Computed values

[rev-vdW-DF2] Al2SeS [R3m]: formation energy per atom = -0.83 eV per atom
[r²SCAN] Ho2LuNi2 [P4/mbm]: formation energy per atom = -0.32 eV per atom